Computed values

compound  case  method  remark  core-level Hf 4f7/2 binding-energy shift (relative to the substrate's own line) [eV]  initial-state part of the Hf 4f7/2 shift (relative to the substrate's own line) [eV]  final-state (screening) part of the Hf 4f7/2 shift (relative to the substrate's own line) [eV]
bare (-111) surface of monoclinic HfO2  surface Hf atom (bonded to 6 O and H; 0.9 Å below the adsorbate-free surface's top heavy atom) beside reacted B2H6 (rearranged), coverage 0.76 per nm²  r2SCAN ΔSCF on r2SCAN+rVV10 geometries  its lab check passed, but had no case like this; other products may be lower; less sure for a transition metal in a compound  0.07  -0.01  0.08